DFT results

Crystal	Space group	Case	Theory	Remark	Result
4H-SiC (P63mc) with P on 2.08% of the Si sites (1.0×10²¹ cm⁻³)	-	periodic array of neutral dopants, site beside 4 C (quasi-cubic), at the undoped r2SCAN lattice, site symmetry 3m, no spin-orbit coupling	TASK on r2SCAN geometries	not checked against measurements; another form is close in energy, and other methods may prefer it	doping-induced shift of the lowest level of the split conduction band edge -0.108 eV; spectral weight of the lowest sublevel of the split CBM 33 %; change in energy on doping of the second-lowest level arising from the conduction band edge splitting -0.053 eV; spectral weight carried by the second-lowest level arising from the conduction-band-edge splitting 64 %
amorphous InGaZnO₄ with a low mass density of 5.53 g cm⁻³	-	Ga atom (bonded to 4 O; 3.93 Å from the defect) at an O vacancy holding one H (charge -1; as H on metal; the missing O was bonded to 2 In and 1 Zn; nearest metals Zn at 1.7 Å, In at 1.7 Å, In at 2.3 Å, Zn at 3.2 Å and In at 3.3 Å)	r2SCAN	not checked against measurements; a learned potential made the glass; metals trap two of the electrons, and in HSE06 such forms are almost never as stable as charge +1; without the cell's charged background, about 0.2 eV higher per unit of positive charge; with the core hole its sign may differ	initial-state contribution to the Ga 1s binding energy shift from the average over Ga atoms in the defect-free film 0.16 eV; defect-induced initial-state shift in the Ga 1s binding energy of the same atom -0.18 eV
MnP-type iridium monosilicide	-	-	HSE06	not checked against measurements; the lattice has imaginary phonons at 295 K in one or more functionals	areal ballistic conductance for transport normal to the (111) plane 0.557 ×10¹⁵ S/m²; ⟨G/A⟩ in the ballistic limit, averaged over all plane normals 0.423 ×10¹⁵ S/m²
MoP (molybdenum monophosphide)	P6̄m2	freestanding NW (wire axis ∥ [101̄0], D = 0.44 nm), 6-atom Mo₃P₃ repeat unit	RPBE on rescaled r2SCAN geometries	not checked against measurements; partly reconstructed from the ideal cut	E − E_bulk per atom at 0 K 1.455 eV per atom; excess energy normalized by the nominal surface area at 0 K 1.77 J m-2
Cu₂O(100) surface bearing 5.6 bridging OH groups per nm², representing the native oxide of copper	-	reaction Ru(tmm)(CO)3 → Ru(tmm)(CO)2* + CO (Ru(tmm)(CO)3 = tricarbonyl(trimethylenemethane)ruthenium) at a full inhibitor layer of aniline (bound by aniline + OH* → C6H6N* + H2O; 4.2 per nm²), slab cell with a surface area of 1.43 nm²	optB88-vdW//r2SCAN+rVV10	not checked against measurements; from a constrained structure, not a true saddle	energy of the transition state with respect to the separated reactants 3.58 eV; ETS − EIS, with the adsorbed state as initial state (IS) 4.23 eV; inhibitor-induced shift in transition-state energy (inhibited minus uninhibited surface, each at its best site) 2.92 eV
a-SiBCN containing 8 at.% H (Si₂₈B₂₄N₅₄C₈H₁₀ cell)	-	reaction B-N + H2 → B-H + H-N of one molecule with one B-N bond, at one representative 1.46 Å bond, attacked B coordinated to 2 N and 1 C, leaving N coordinated to 2 B and 1 Si at 113° and 137° to that bond	r2SCAN on r2SCAN+rVV10 geometries	the same calculation in r2SCAN+rVV10 missed its lab check on reaction energies; the glass is a bond-switching model; this glass's gap and easiest reactions may be those of defects	product-state energy with the free molecule plus empty glass as the zero of energy (negative = more stable) -0.22 eV
short-circuited WN(0001)/Al₀.₆₇Sc₀.₃₃N(0001)/WN(0001) capacitor with a wurtzite film and W-terminated electrodes	-	thickness 8 cation layers, zigzag-chain ordering of the minority cation, WN in the NiAs structure strained to the film's in-plane lattice, single domain, abrupt interfaces	PBEsol with a finer k-mesh on r2SCAN+rVV10 geometries	the same calculation in HSE06 missed its lab check	electron SBH at the interface on the tail side of the polarization vector 0.42 eV; EC − EF at the interface that the polarisation points towards 1.24 eV; φBp at the interface where P points from the electrode into the film 2.45 eV; p-type Schottky barrier with polarisation pointing towards the interface 1.62 eV
the gas-phase ion-pair formation e⁻ + GaH2(AsH3) → GaH2⁻ + AsH3⁺ + e⁻	-	-	r2SCAN-D4//ωB97X-D3(BJ)	not checked against measurements	thermochemical threshold Eth(0 K) 9.05 eV